First-principles data

With vdW-DF3-opt1, we obtain for the (10-10) surface of cesium auride oxide (No. 194) (13.4 Å thick) (remark: doubtful: it includes the strain energy of another functional's geometry) a specific surface energy of 0.15 J/m^2.

Calculations on the (100) surface of CaRhBi intermetallic (No. 62) (3.6 Å thick) with r²SCAN yield an average nearest-neighbor distance of 2.640 Å, a slab thickness d between the centres of the outermost atoms of 2.903 Å and a shortest nearest-neighbor distance of 2.604 Å.

With r²SCAN, we obtain for the (100) surface of FeGaAl intermetallic (No. 107) (12.1 Å thick) a maximum spin magnetic moment on a single atom of 2.962 μ_B.

Calculations on the (110) surface of Pt4AuCu intermetallic (No. 123) (5.9 Å thick) with GGA-PBEsol yield a specific surface energy of 2.05 J/m^2.

With HSE, we obtain for a Hf atom occupying a Zr lattice site (8-fold site) in Co2Zr3Si4 (cobalt zirconium silicide) (No. 12) (doped with 11.1% hafnium) a mean density of states in a window of roughly ±0.4 eV centred on EF of 0.406 states/eV per atom.

With MACE-MPA-0 (machine-learned potential), we obtain for a neutral vacancy on the Sn sublattice (5-fold site) in Ba2Mg4Sn3Ge (barium magnesium tin germanide) (No. 115) (30-atom supercell, referenced to the pure elements) a formation energy of 2.01 eV.

With r²SCAN, we obtain for Ta2V2Cr7WMo4 (I-42m) a D_calc of 10.49 g/cm³, an average nearest-neighbor distance of 2.596 Å, an a of 6.041 Å, a c-axis lattice parameter of 12.11 Å, an average distance d_avg from W to the 8 nearest atoms of 2.625 Å and an average distance d_avg from Cr to the 8 nearest atoms of 2.617 Å.

With r²SCAN, we obtain for a neutral vacancy on the Te sublattice (site 1 of 3) in Pb4SeTe3 (No. 12) (48 atoms per supercell) an average displacement of first-nearest-neighbor atoms away from the defect site of -0.147 Å and a maximum atomic displacement in the host lattice of 0.415 Å.